Relaxed structures from a DFT study of a neutral C atom on Sb's site in clean InSb(110)

They can include metastable forms and reference structures, such as a clean host or a free molecule. Learned potentials proposed many of the starting structures, and made any amorphous part.

A slab (CH12In54Sb53, net moment 1 μB), relaxed in r2SCAN+rVV10 with the first 24 atoms held:
120
Lattice="13.8336 0 0 0 13.0424 0 0 0 32.5" pbc="T T F"
H 0 1.01 6
H 4.611 1.01 6
H 9.222 1.01 6
H 2.306 3.898 6.024
H 6.917 3.898 6.024
H 11.528 3.898 6.024
H 0 7.532 6
H 4.611 7.532 6
H 9.222 7.532 6
H 2.306 10.419 6.024
H 6.917 10.419 6.024
H 11.528 10.419 6.024
In 0 0 7.429
In 4.611 0 7.429
In 9.222 0 7.429
Sb 2.306 4.891 7.429
Sb 6.917 4.891 7.429
Sb 11.528 4.891 7.429
In 0 6.521 7.429
In 4.611 6.521 7.429
In 9.222 6.521 7.429
Sb 2.306 11.412 7.429
Sb 6.917 11.412 7.429
Sb 11.528 11.412 7.429
In 2.305 3.148 9.663
In 6.917 3.151 9.668
In 11.527 3.151 9.668
In 2.305 9.673 9.668
In 6.918 9.673 9.669
In 11.527 9.673 9.669
Sb -0.001 1.52 9.771
Sb 4.612 1.52 9.771
Sb 9.222 1.52 9.772
Sb -0.001 8.044 9.769
Sb 4.612 8.044 9.769
Sb 9.222 8.042 9.772
Sb 2.305 4.771 11.985
Sb 6.917 4.768 11.997
Sb 11.528 4.768 11.996
Sb 2.306 11.291 11.996
Sb 6.918 11.289 12
Sb 11.527 11.289 12
In -0.001 6.397 12.052
In 4.612 6.397 12.052
In 9.222 6.396 12.057
In 4.613 12.918 12.057
In 9.223 12.918 12.058
In 13.832 12.918 12.057
Sb 4.614 1.519 14.342
Sb 9.222 1.52 14.343
Sb 13.831 1.518 14.342
In 2.305 3.145 14.296
In 6.918 3.151 14.318
In 11.526 3.152 14.318
Sb 4.613 8.037 14.339
Sb 9.222 8.034 14.346
Sb 13.832 8.036 14.339
In 2.305 9.666 14.311
In 6.919 9.666 14.318
In 11.526 9.666 14.318
Sb 2.306 4.771 16.608
Sb 6.923 4.766 16.643
Sb 11.522 4.766 16.643
In 4.616 6.396 16.631
In 9.222 6.408 16.65
In 13.829 6.395 16.631
Sb 2.305 11.294 16.625
Sb 6.922 11.287 16.638
Sb 11.522 11.287 16.638
In 4.617 12.915 16.631
In 9.222 12.924 16.637
In 13.827 12.915 16.632
Sb 4.618 1.512 18.923
Sb 9.222 1.502 18.945
Sb 13.826 1.512 18.923
In 2.306 3.131 18.906
Sb 9.222 8.05 18.947
Sb 4.616 8.053 18.911
Sb 13.828 8.053 18.911
In 2.306 9.675 18.943
In 6.922 3.146 18.967
In 11.522 3.146 18.967
In 6.918 9.688 18.976
In 11.527 9.688 18.976
Sb 2.305 4.767 21.195
In 0.011 6.42 21.196
In 4.6 6.42 21.196
In 9.221 6.393 21.228
In 0.01 12.937 21.229
In 4.602 12.936 21.229
In 9.222 12.902 21.24
Sb 6.905 4.766 21.283
Sb 11.539 4.767 21.282
Sb 2.305 11.285 21.267
Sb 6.9 11.269 21.326
Sb 11.544 11.27 21.326
Sb 0.037 1.569 23.532
Sb 4.573 1.568 23.532
Sb 9.222 1.556 23.524
Sb 0.033 8.014 23.539
Sb 4.578 8.014 23.539
Sb 9.222 8.032 23.546
In 2.305 3.288 23.636
In 2.306 9.697 23.626
In 6.898 3.178 23.653
In 11.545 3.179 23.652
In 6.896 9.654 23.696
In 11.547 9.655 23.696
C 2.306 4.936 25.11
In 4.33 5.749 25.225
In 0.283 5.75 25.225
In 0.008 12.438 25.301
In 4.603 12.437 25.301
In 9.221 12.435 25.304
In 9.221 5.888 25.373
Sb 6.781 4.548 26.139
Sb 11.662 4.552 26.137
Sb 2.305 11.054 26.131
Sb 6.91 11.08 26.157
Sb 11.534 11.082 26.156

A slab (CH12In54Sb53, net moment 0.3 μB), relaxed in r2SCAN+rVV10 with the first 24 atoms held:
120
Lattice="13.8336 0 0 0 13.0424 0 0 0 32.5" pbc="T T F"
H 0 1.01 6
H 4.611 1.01 6
H 9.222 1.01 6
H 2.306 3.898 6.024
H 6.917 3.898 6.024
H 11.528 3.898 6.024
H 0 7.532 6
H 4.611 7.532 6
H 9.222 7.532 6
H 2.306 10.419 6.024
H 6.917 10.419 6.024
H 11.528 10.419 6.024
In 0 0 7.429
In 4.611 0 7.429
In 9.222 0 7.429
Sb 2.306 4.891 7.429
Sb 6.917 4.891 7.429
Sb 11.528 4.891 7.429
In 0 6.521 7.429
In 4.611 6.521 7.429
In 9.222 6.521 7.429
Sb 2.306 11.412 7.429
Sb 6.917 11.412 7.429
Sb 11.528 11.412 7.429
In 2.305 3.155 9.671
In 6.916 3.155 9.671
In 11.527 3.151 9.669
In 2.307 9.671 9.666
In 6.915 9.671 9.666
In 11.527 9.675 9.669
Sb 0.001 1.521 9.773
Sb 4.61 1.523 9.769
Sb 9.22 1.521 9.773
Sb 4.611 8.038 9.777
Sb 9.222 8.044 9.769
Sb 13.832 8.044 9.768
Sb 2.303 4.777 11.995
Sb 6.918 4.777 11.995
Sb 11.527 4.77 11.995
Sb 2.306 11.29 11.99
Sb 6.917 11.29 11.99
Sb 11.528 11.297 11.993
In 4.611 6.405 12.077
In 9.226 6.406 12.058
In 13.829 6.406 12.057
In 0.002 12.924 12.064
In 4.612 12.921 12.054
In 9.221 12.924 12.064
Sb 0 1.526 14.346
Sb 4.611 1.528 14.33
Sb 9.221 1.526 14.346
In 2.306 3.16 14.318
In 6.917 3.16 14.317
In 11.528 3.158 14.322
Sb 9.231 8.044 14.342
Sb 13.823 8.043 14.341
In 2.302 9.669 14.31
In 6.918 9.669 14.31
In 11.528 9.696 14.327
Sb 4.61 8.038 14.373
Sb 2.303 4.782 16.63
Sb 6.921 4.782 16.63
In 9.235 6.407 16.644
In 13.823 6.407 16.643
Sb 2.301 11.309 16.605
Sb 6.919 11.309 16.606
Sb 11.527 11.327 16.639
In 4.61 12.938 16.631
Sb 11.529 4.749 16.655
In 4.612 6.408 16.69
In 0.01 12.957 16.665
In 9.212 12.955 16.665
Sb 4.611 1.542 18.91
Sb 0.006 8.056 18.916
Sb 9.217 8.056 18.917
In 2.312 9.713 18.94
In 6.912 9.712 18.94
Sb 0.053 1.537 18.971
Sb 9.17 1.538 18.969
In 11.529 3.111 18.987
In 2.342 3.226 19
In 6.881 3.225 18.999
Sb 4.611 8.075 18.962
In 11.529 9.688 18.957
In 0.004 6.387 21.205
In 9.221 6.386 21.205
Sb 11.53 11.343 21.243
In 4.614 12.933 21.195
Sb 11.529 4.739 21.281
Sb 2.405 4.887 21.281
Sb 6.818 4.887 21.28
Sb 2.355 11.224 21.307
Sb 6.872 11.224 21.306
In 0.066 12.921 21.269
In 9.163 12.921 21.266
In 4.612 6.779 21.491
C 4.614 8.075 23.318
Sb 0.11 8.146 23.406
Sb 9.117 8.144 23.407
Sb 4.613 1.579 23.485
In 2.78 9.356 23.512
In 6.449 9.357 23.511
Sb 0.058 1.563 23.558
Sb 9.169 1.563 23.557
In 11.53 9.686 23.565
In 11.53 3.154 23.679
In 2.34 3.291 23.653
In 6.889 3.29 23.651
In 4.617 6.468 24.819
In 0.009 6.002 25.197
In 9.222 6 25.197
In 0.071 12.287 25.171
In 9.156 12.289 25.173
In 4.613 12.396 25.193
Sb 2.392 10.881 25.932
Sb 6.834 10.882 25.932
Sb 2.487 4.929 25.962
Sb 6.742 4.927 25.962
Sb 11.532 4.664 26.088
Sb 11.53 11.051 26.052

A slab (CH12In54Sb53), relaxed in r2SCAN+rVV10 with the first 24 atoms held:
120
Lattice="13.8336 0 0 0 13.0424 0 0 0 32.5" pbc="T T F"
H 0 1.01 6
H 4.611 1.01 6
H 9.222 1.01 6
H 2.306 3.898 6.024
H 6.917 3.898 6.024
H 11.528 3.898 6.024
H 0 7.532 6
H 4.611 7.532 6
H 9.222 7.532 6
H 2.306 10.419 6.024
H 6.917 10.419 6.024
H 11.528 10.419 6.024
In 0 0 7.429
In 4.611 0 7.429
In 9.222 0 7.429
Sb 2.306 4.891 7.429
Sb 6.917 4.891 7.429
Sb 11.528 4.891 7.429
In 0 6.521 7.429
In 4.611 6.521 7.429
In 9.222 6.521 7.429
Sb 2.306 11.412 7.429
Sb 6.917 11.412 7.429
Sb 11.528 11.412 7.429
In 2.305 3.165 9.688
In 6.92 3.159 9.673
In 11.524 3.158 9.672
In 2.305 9.671 9.666
In 6.914 9.673 9.669
In 11.53 9.673 9.67
Sb -0.001 1.53 9.767
Sb 4.611 1.53 9.767
Sb 9.222 1.523 9.769
Sb 0 8.039 9.77
Sb 4.61 8.038 9.771
Sb 9.222 8.045 9.769
Sb 2.305 4.764 12.038
Sb 6.926 4.773 12.002
Sb 11.519 4.774 12.001
Sb 2.306 11.298 11.984
Sb 6.914 11.297 11.992
Sb 11.531 11.297 11.992
In -0.001 6.396 12.057
In 4.612 6.395 12.058
In 9.222 6.422 12.068
In 0.003 12.928 12.05
In 4.61 12.928 12.05
In 9.223 12.923 12.055
Sb 4.612 1.528 14.331
Sb 13.832 1.528 14.331
In 6.927 3.149 14.324
In 11.519 3.151 14.323
Sb 0.001 8.053 14.327
Sb 4.609 8.054 14.325
Sb 9.222 8.078 14.347
In 2.304 9.689 14.31
In 6.902 9.705 14.332
In 11.543 9.703 14.332
Sb 9.223 1.495 14.353
In 2.306 3.159 14.389
Sb 6.902 4.779 16.624
Sb 11.544 4.779 16.625
In 0.03 6.414 16.619
In 4.585 6.416 16.616
In 9.224 6.388 16.61
Sb 2.305 11.312 16.624
Sb 2.307 4.755 16.734
Sb 6.865 11.307 16.666
Sb 11.579 11.307 16.666
In 9.222 12.886 16.654
In 0.037 12.998 16.671
In 4.575 12.998 16.671
Sb 9.222 1.551 18.888
Sb 0.101 1.656 18.928
Sb 4.511 1.656 18.928
Sb 9.224 8.042 18.882
In 2.309 9.664 18.927
In 6.9 3.165 18.968
In 11.547 3.163 18.968
Sb 0.054 7.959 18.96
Sb 4.56 7.957 18.96
In 6.87 9.61 18.955
In 11.578 9.611 18.954
In 2.307 3.495 19.345
C 2.307 4.827 21.138
In 0.458 6.118 21.137
In 4.158 6.118 21.139
In 4.621 12.965 21.144
In 13.83 12.965 21.143
Sb 6.804 4.843 21.227
Sb 11.644 4.844 21.225
In 9.225 6.401 21.176
Sb 2.308 11.309 21.224
Sb 6.913 11.303 21.2
Sb 11.537 11.303 21.2
In 9.225 12.943 21.165
In 2.307 3.588 23.016
Sb 0.104 1.707 23.331
Sb 4.512 1.708 23.329
Sb 0.07 8.012 23.308
Sb 4.545 8.01 23.311
Sb 9.226 1.588 23.439
Sb 9.225 8.097 23.448
In 6.854 9.671 23.531
In 11.596 9.67 23.531
In 6.9 3.216 23.563
In 11.551 3.218 23.562
In 2.308 9.725 23.619
In 0.062 12.594 25.122
In 4.555 12.595 25.121
In 9.228 5.937 25.235
In -0.001 5.956 25.193
In 4.627 5.952 25.193
In 9.228 12.416 25.155
Sb 2.311 4.481 25.748
Sb 2.309 11.192 26.047
Sb 6.835 11.159 25.956
Sb 11.616 11.155 25.959
Sb 6.917 4.579 26.067
Sb 11.541 4.583 26.065

A slab (CH12In54Sb53), relaxed in r2SCAN+rVV10 with the first 24 atoms held:
120
Lattice="13.8336 0 0 0 13.0424 0 0 0 32.5" pbc="T T F"
H 0 1.01 6
H 4.611 1.01 6
H 9.222 1.01 6
H 2.306 3.898 6.024
H 6.917 3.898 6.024
H 11.528 3.898 6.024
H 0 7.532 6
H 4.611 7.532 6
H 9.222 7.532 6
H 2.306 10.419 6.024
H 6.917 10.419 6.024
H 11.528 10.419 6.024
In 0 0 7.429
In 4.611 0 7.429
In 9.222 0 7.429
Sb 2.306 4.891 7.429
Sb 6.917 4.891 7.429
Sb 11.528 4.891 7.429
In 0 6.521 7.429
In 4.611 6.521 7.429
In 9.222 6.521 7.429
Sb 2.306 11.412 7.429
Sb 6.917 11.412 7.429
Sb 11.528 11.412 7.429
In 2.308 3.155 9.669
In 6.915 3.155 9.669
In 11.528 3.153 9.666
In 2.31 9.665 9.664
In 6.914 9.665 9.664
In 11.528 9.686 9.676
Sb 0.002 1.526 9.767
Sb 4.611 1.526 9.762
Sb 9.221 1.526 9.767
Sb 4.611 8.026 9.798
Sb 9.229 8.042 9.771
Sb 13.828 8.042 9.771
Sb 11.529 4.742 12.007
Sb 2.306 4.776 11.991
Sb 6.917 4.775 11.991
Sb 2.309 11.295 11.979
Sb 6.916 11.295 11.979
Sb 11.529 11.322 11.995
In 4.613 12.927 12.045
In 4.612 6.404 12.122
In 9.233 6.393 12.057
In 13.826 6.394 12.056
In 0.018 12.942 12.065
In 9.207 12.943 12.065
Sb 4.613 1.531 14.323
In 11.531 3.097 14.323
Sb 0.015 8.043 14.324
Sb 9.21 8.044 14.324
In 2.334 9.678 14.297
In 6.893 9.679 14.298
In 11.53 9.655 14.283
Sb 0.056 1.521 14.367
Sb 9.17 1.522 14.367
In 2.345 3.216 14.351
In 6.882 3.217 14.352
Sb 4.613 8.022 14.438
Sb 11.531 4.781 16.587
Sb 2.411 4.901 16.635
Sb 6.817 4.901 16.636
In 0.017 6.397 16.627
In 9.213 6.397 16.626
Sb 11.531 11.289 16.585
In 0.06 12.85 16.626
In 9.17 12.85 16.625
In 4.615 12.896 16.587
Sb 2.365 11.189 16.675
Sb 6.863 11.19 16.674
In 4.615 6.752 17.021
Sb 0.024 1.534 18.839
Sb 4.615 1.536 18.846
Sb 9.207 1.533 18.84
Sb 0.118 8.109 18.849
C 4.615 8.055 18.836
Sb 9.112 8.108 18.849
In 11.533 3.142 18.891
In 2.316 3.192 18.885
In 6.917 3.191 18.884
In 2.772 9.348 18.88
In 6.461 9.347 18.879
In 11.533 9.651 18.896
In 4.617 6.747 20.652
Sb 2.41 4.909 21.112
Sb 6.823 4.91 21.11
In 0.019 6.426 21.097
In 9.216 6.425 21.098
Sb 2.372 11.183 21.085
Sb 6.862 11.182 21.085
In 0.068 12.859 21.066
In 4.619 12.908 21.12
In 9.168 12.86 21.068
Sb 11.533 4.793 21.173
Sb 11.534 11.294 21.19
Sb 4.619 8.088 23.197
Sb 0.068 1.58 23.307
Sb 9.168 1.582 23.307
Sb 4.618 1.581 23.371
Sb 0.016 8.098 23.397
Sb 9.222 8.098 23.398
In 11.536 3.154 23.502
In 2.353 3.286 23.474
In 6.884 3.288 23.474
In 2.343 9.742 23.541
In 6.896 9.741 23.54
In 11.536 9.729 23.578
In 4.621 5.977 25.047
In 0.007 5.93 25.164
In 9.238 5.93 25.164
In 0.034 12.514 25.152
In 4.619 12.496 25.187
In 9.204 12.516 25.152
Sb 11.539 4.534 25.989
Sb 2.345 4.608 25.987
Sb 6.896 4.611 25.986
Sb 2.316 11.124 26.023
Sb 6.922 11.125 26.021
Sb 11.535 11.194 26.014

A slab (CH12In54Sb53), relaxed in r2SCAN+rVV10 with the first 24 atoms held:
120
Lattice="13.8336 0 0 0 13.0424 0 0 0 32.5" pbc="T T F"
H 0 1.01 6
H 4.611 1.01 6
H 9.222 1.01 6
H 2.306 3.898 6.024
H 6.917 3.898 6.024
H 11.528 3.898 6.024
H 0 7.532 6
H 4.611 7.532 6
H 9.222 7.532 6
H 2.306 10.419 6.024
H 6.917 10.419 6.024
H 11.528 10.419 6.024
In 0 0 7.429
In 4.611 0 7.429
In 9.222 0 7.429
Sb 2.306 4.891 7.429
Sb 6.917 4.891 7.429
Sb 11.528 4.891 7.429
In 0 6.521 7.429
In 4.611 6.521 7.429
In 9.222 6.521 7.429
Sb 2.306 11.412 7.429
Sb 6.917 11.412 7.429
Sb 11.528 11.412 7.429
In 11.528 9.645 9.643
In 11.529 3.112 9.655
In 2.339 3.201 9.701
In 6.884 3.201 9.701
In 2.341 9.666 9.653
In 6.883 9.666 9.653
Sb 0.044 1.516 9.784
Sb 4.611 1.524 9.763
Sb 9.179 1.516 9.784
Sb 0.016 8.043 9.76
Sb 4.611 8.001 9.827
Sb 9.206 8.042 9.761
Sb 11.529 4.77 11.948
Sb 11.529 11.288 11.946
Sb 2.406 4.886 11.996
Sb 6.818 4.885 11.996
In 0.015 6.382 12.04
In 9.211 6.382 12.041
Sb 2.365 11.18 12.037
Sb 6.86 11.18 12.036
In 0.059 12.843 12.035
In 9.167 12.844 12.035
In 4.613 12.887 12.015
In 4.613 6.727 12.405
In 11.53 3.125 14.24
In 2.313 3.183 14.242
In 6.914 3.183 14.242
C 4.613 8.036 14.226
In 2.77 9.334 14.228
In 6.457 9.334 14.228
In 11.53 9.638 14.239
Sb 0.025 1.521 14.256
Sb 4.613 1.529 14.27
Sb 9.201 1.521 14.256
Sb 0.116 8.096 14.259
Sb 9.109 8.096 14.259
In 4.614 6.743 16.054
Sb 2.37 11.186 16.427
Sb 6.857 11.186 16.427
Sb 11.531 4.789 16.523
Sb 2.406 4.906 16.473
Sb 6.821 4.907 16.472
In 0.016 6.407 16.501
In 9.213 6.408 16.501
Sb 11.53 11.295 16.529
In 0.064 12.848 16.484
In 9.164 12.849 16.484
In 4.614 12.897 16.541
Sb 4.614 8.046 18.626
Sb 0.058 1.542 18.726
Sb 9.171 1.542 18.726
Sb 4.615 1.553 18.787
In 11.532 3.117 18.801
In 2.345 3.237 18.774
In 6.885 3.238 18.774
Sb 0.016 8.07 18.786
Sb 9.213 8.069 18.787
In 2.339 9.703 18.827
In 6.891 9.702 18.827
In 11.532 9.683 18.852
In 4.616 6.43 20.942
In 0.022 12.991 21.05
In 9.21 12.991 21.049
Sb 2.309 4.792 21.134
Sb 6.921 4.792 21.134
Sb 11.532 4.756 21.124
In 9.237 6.426 21.063
In 13.829 6.426 21.062
Sb 2.311 11.327 21.139
Sb 6.92 11.326 21.139
Sb 11.532 11.358 21.131
In 4.617 12.974 21.085
Sb 4.616 8.105 23.246
Sb 9.24 8.111 23.348
Sb 13.827 8.111 23.347
Sb 0.012 1.588 23.365
Sb 4.616 1.583 23.388
Sb 9.221 1.589 23.365
In 2.316 3.236 23.529
In 6.916 3.237 23.529
In 11.533 3.227 23.532
In 2.312 9.741 23.506
In 6.921 9.741 23.506
In 11.533 9.777 23.509
In 4.617 5.997 25.095
In 0.002 5.981 25.158
In 9.234 5.98 25.159
In 0.012 12.479 25.158
In 4.616 12.468 25.171
In 9.221 12.479 25.157
Sb 2.325 4.64 25.999
Sb 6.91 4.641 25.999
Sb 11.535 4.611 26.013
Sb 2.31 11.096 26.005
Sb 6.923 11.096 26.004
Sb 11.533 11.125 26.01
